Calculated properties

tetragonal Al4Y5La (P4/mmm, tetragonal), neutral Y vacancy defect (site 3 of 3), 40-site supercell, all Δμ = 0 relative to the elemental phases / PBEsol (remark: doubtful) / formation enthalpy 1.76 eV
tetragonal NiSrGe3 (I4mm, tetragonal), neutral Ge vacancy defect (6-fold site), 25-site supercell, all Δμ = 0 relative to the elemental phases / MACE-MPA-0 (machine-learned potential) / formation enthalpy 1.10 eV
rhombohedral MnTiZr2S6 (R3, rhombohedral), neutral Zr vacancy defect (site 1 of 2), 30-site supercell, all Δμ = 0 relative to the elemental phases / PET-OMat-S (machine-learned potential) / formation enthalpy 3.63 eV
trigonal Zr2HfB6 (P-31m, trigonal), neutral Zr vacancy defect, 27-site supercell, all Δμ = 0 relative to the elemental phases / HSE06 (remark: doubtful: it includes the strain energy of another functional's geometry) / formation enthalpy 6.24 eV